Calculated properties

[HISS] substitutional fluorine impurity (F_O) in amorphous InGaZnO4, at an O site originally bonded to Zn at 1.91 Å, In at 2.09 Å, In at 2.18 Å, In at 2.27 Å (remark: a learned potential made the glass; not checked against measurements; one site in one model): energy change on filling the oxygen vacancy from ½F2 (charge 0 before and +1 after, Fermi level at the conduction band edge, negative if favourable) = -3.95 eV, energy change on filling the oxygen vacancy from ½F2 (charge +2 before and +1 after, Fermi level at the conduction band edge, negative if favourable) = -5.93 eV
[HSE06 (relaxed in HSE06)] nitrogen substituting for oxygen in amorphous indium gallium oxide with In:Ga = 1:1, at an O site originally bonded to Ga at 1.81 Å, In at 2.05 Å, In at 2.21 Å (remark: a learned potential made the glass; not checked against measurements, and a related check on crystals missed; one site in one model): energy change on filling the oxygen vacancy from ½N2 (charge 0 before and -1 after, Fermi level at the conduction band edge, negative if favourable) = 1.10 eV, energy change on filling the oxygen vacancy from ½N2 (charge +2 before and -1 after, Fermi level at the conduction band edge, negative if favourable) = 0.91 eV
[HSE06 (relaxed in HSE06)] fluorine substituting for oxygen in amorphous indium gallium oxide with In:Ga = 1:5, at an O site originally bonded to Ga at 1.87 Å, Ga at 1.91 Å, Ga at 1.92 Å (remark: a learned potential made the glass; not checked against measurements; one site in one model; includes a lasting rearrangement of the glass): energy change on filling the oxygen vacancy from ½F2 (charge 0 before and +1 after, Fermi level at the conduction band edge, negative if favourable) = -4.30 eV, energy change on filling the oxygen vacancy from ½F2 (charge +2 before and +1 after, Fermi level at the conduction band edge, negative if favourable) = -4.04 eV
[DFT (r2SCAN)] Cl on O's site in amorphous In-Ga-Zn oxide (In:Ga:Zn = 1:4:1), at an O site originally bonded to Ga at 1.82 Å, Zn at 1.96 Å, In at 2.08 Å (remark: a learned potential made the glass; not checked against measurements; one site in one model): energy change on filling the oxygen vacancy from ½Cl2 (charge 0 before and +1 after, Fermi level at the conduction band edge, negative if favourable) = -1.66 eV, energy change on filling the oxygen vacancy from ½Cl2 (charge +2 before and +1 after, Fermi level at the conduction band edge, negative if favourable) = -2.89 eV
[DFT (r2SCAN)] nitrogen substituting for oxygen in amorphous indium gallium zinc oxide (In:Ga:Zn = 1:1:2), at an O site originally bonded to Ga at 1.83 Å, Zn at 1.95 Å, Zn at 1.97 Å, Zn at 2.05 Å (remark: a learned potential made the glass; not checked against measurements, and a related check on crystals missed; one site in one model): energy change on filling the oxygen vacancy from ½N2 (charge 0 before and -1 after, Fermi level at the conduction band edge, negative if favourable) = 0.06 eV, energy change on filling the oxygen vacancy from ½N2 (charge +2 before and -1 after, Fermi level at the conduction band edge, negative if favourable) = -0.36 eV
[HSE06 (relaxed in HSE06)] nitrogen substituting for oxygen in amorphous gallium zinc oxide with Ga:Zn = 2:1, at an O site originally bonded to Ga at 1.84 Å, Ga at 1.86 Å, Ga at 1.87 Å (remark: a learned potential made the glass; not checked against measurements, and a related check on crystals missed; one site in one model): energy change on filling the oxygen vacancy from ½N2 (charge 0 before and -1 after, Fermi level at the conduction band edge, negative if favourable) = -1.44 eV, energy change on filling the oxygen vacancy from ½N2 (charge +2 before and -1 after, Fermi level at the conduction band edge, negative if favourable) = -3.31 eV